We ran LDA on indium and tantalum co-doped tetragonal-phase Hf0.5Zr0.5O2 (P42/nmc), at 3.12% and 3.12% of cation sites, respectively (stress-free, one quasi-random Hf15Zr15InTaO64 cell) (remark: the same calculation in r2SCAN+rVV10 missed its lab check) and found that its energy relative to the polar orthorhombic Pca2_1 phase is 41.6 meV per formula unit. We ran PBE0-D3(BJ)//ωB97X-D3(BJ) on the gas-phase dissociative electron attachment e⁻ + SiCl(NMe2) → Si(NMe2)⁻ + Cl (remark: not checked against measurements; a ground state's spin is unsure) and found that its Eth (thermochemical, 0 K) is 4.22 eV. When MoSSe on MoSe2 (bilayer, AbA BcB, S-Mo-Se bottom to top) (sites lettered from the bottom, anions in capitals, strained to a common lattice) is calculated with optB86b-vdW (remark: not checked against measurements), the electrostatic potential difference (vacuum above minus vacuum below) is 559.8 mV, the interlayer shear mode frequency in the rigid-layer approximation is 20.0 cm^-1 and the rigid-layer LBM frequency is 31.5 cm^-1. When a fluorine–hydrogen defect pair (F(i)–H(i)) in InGaZnO4 [No. 10] (with its cations ordered, net spin 2 μB at charge +2 and 1 μB at charge +1) is calculated with HISS (remark: the same atoms are lower as another defect; from an extrapolated curve; such barriers missed their lab check, and real ones can be far lower), the classical electron capture barrier at charge +2 from the configuration coordinate diagram is 0.90 eV, the activation barrier for capture of an electron at charge +2, Marcus model is 0.87 eV and the hole capture barrier from Marcus theory (initial charge state +1) is 0.12 eV. When the etch reaction NiCl2(s) + N2H4(g) → NiCl2(N2H4)(g) of bulk NiCl2 crystal [R-3m] is calculated with rev-vdW-DF2//r2SCAN+rVV10 (remark: only r2SCAN+rVV10 has a lab check's verdict), the overall reaction energy per atom removed is 0.87 eV. When P42/nmc tetragonal HfO2:(Ta,N), Ta on 3.12% of cation sites, N on 1.56% of anion sites (stress-free, one quasi-random Hf31TaO63N cell) is calculated with PBEsol (remark: not checked against measurements; the tetragonal cell is distorted, and is tetragonal only on average), the shortest pseudocubic lattice parameter is 5.052 Å, the intermediate edge length of the pseudocubic cell is 5.081 Å and the maximum pseudocubic lattice parameter is 5.198 Å. We ran optB88-vdW//rev-vdW-DF2 on the reaction TiSi2(s) + SiCl4(g) → 3 Si(s) + TiCl4(g) (remark: this method missed its lab check, putting depositions too far uphill) and found that its ΔE_elec of reaction is -0.70 eV, its reaction free energy at 200 °C with each gas at 1 bar is -0.78 eV, its reaction free energy at 300 °C with each gas at 1 bar is -0.79 eV and its reaction free energy at 400 °C with each gas at 1 bar is -0.81 eV. When the first transition state in the aqueous cleavage of the Ti-N bond of Ti(NH2)3-NHTi(NH2)3 (a cluster model of a nitrogen-rich nitride of Ti) by F⁻ (3 further explicit waters, etchant at 1 mol/L, a path on which the metal first binds the new group; at this point: Ti-F forms) is calculated with B3LYP-D4/C-PCM, the titanium–nitrogen separation along the bond to the leaving group is 2.125 Å, the magnitude of the imaginary frequency ν‡ is 70 cm^-1, the incipient Ti–F bond length is 3.085 Å and the angle between the incoming and leaving groups at the reaction center is 96 degrees.